First-principles data

PBEsol run on InAuNiPd (space group #47), neutral missing gold atom (v_Au), 32-atom cell, chemical potentials of the pure elements finished: formation enthalpy = 1.55 eV
HSE06 run on Y3Si2 (space group P4/mbm), neutral Si vacancy, 30-atom cell, Y-rich (remark: doubtful: it includes the strain energy of another functional's geometry) finished: formation enthalpy = 0.60 eV
PET-MAD-S 1.6 (machine-learned potential) run on Hf2Be17 (space group #166), neutral missing hafnium atom (v_Hf), 38-atom simulation cell, Be-rich chemical potentials finished: formation enthalpy = 2.86 eV
r2SCAN run on KAlSiO4 (space group I-4), neutral Si-on-Al antisite, 28-atom cell, from the pure elements finished: formation enthalpy = 3.88 eV
r2SCAN+rVV10 run on TaZrScO6 (space group #102), neutral scandium on the zirconium site (Sc_Zr), 36-atom cell, chemical potentials of the pure elements (remark: doubtful: it includes the strain energy of another functional's geometry) finished: formation enthalpy = 2.50 eV
MACE-MPA-0 (machine-learned potential) run on Rh5V3 (space group #38), neutral missing rhodium atom (Va_Rh) (site 3 of 3), 32-atom simulation cell, Rh-rich chemical potentials finished: formation enthalpy = 2.61 eV
PBEsol run on ordered Cd0.875Zn0.125S0.75Se0.25 (space group #156), neutral missing sulfur atom (v_S) (site 6 of 6), 48-atom cell, chemical potentials of the pure elements finished: formation enthalpy = 2.74 eV
MACE-MPA-0 (machine-learned potential) run on Zn5CdS6 (space group #8), neutral zinc on the cadmium site (Zn_Cd), 48-atom cell, chemical potentials of the pure elements finished: formation enthalpy = -0.42 eV
PBEsol run on BiLiCs2 (space group #63), neutral native lithium interstitial (Li_i), 32-atom cell, chemical potentials of the pure elements finished: formation enthalpy = 0.72 eV
PBEsol run on HgMoO4 (space group C2/c), neutral Hg vacancy, 24-atom cell, from the pure elements finished: formation enthalpy = 3.63 eV
PBEsol run on Ti2Hf5C7 (space group #2), neutral native carbon interstitial (C_i), 42-atom cell, chemical potentials of the pure elements finished: formation enthalpy = 2.31 eV
vdW-DF-C09 run on Mo4NbSSe9, neutral niobium on the molybdenum site (Nb_Mo) (next to 6 Se) in a sheet, 30-atom cell, chemical potentials of the pure elements (remark: doubtful: it includes the strain energy of another functional's geometry) finished: formation enthalpy = -0.62 eV